First-principles data

| Formula | Symmetry | Case | Theory | Result |
|---|---|---|---|---|
| rhombohedral ordered Mg0.5Zn0.5Se | R3m, No. 160 | - | GLLB-SC | calculated band gap 2.9 eV |
| tetragonal As2LuO8Sc | I-4m2, No. 119 | - | mBJ | calculated Eg (direct) 5.191 eV |
| rhombohedral In5NP4 | R3m, No. 160 | uniaxial strain ε = -3% along [0001] | HISS | calculated band gap 0.5 eV |
| D022 Pd3V | I4/mmm, No. 139 | +3% shear, axes [100] and [001] | WC | calculated band gap 0.0 eV |
| NbAl4 | R-3m | - | DFT (PBEsol) | lowest Γ-point phonon frequency excluding acoustic modes (imaginary reported as negative) 89.05 cm-1; phonon resistivity ρph perpendicular to c at T = 300 K 13.27 μΩ cm; 300 K lattice-scattering resistivity along c 23.60 μΩ cm; λe-ph 0.659; conduction-electron mean free path at 300 K 6.293 nm |
| cubic calcium metagermanate perovskite | Pm-3m, No. 221 | - | hybrid DFT (HSE06) | calculated Eg (direct) 3.849 eV |
| orthorhombic Au5Tl | Cmmm, No. 65 | - | DFT (LDA) | electronic DOS in a window of about ±0.2 eV centered on the Fermi energy 0.300 states/eV per atom |
| tetragonal BaBiFMg | P4/nmm, No. 129 | - | WC | enthalpy of formation -1.9 eV atom⁻¹ |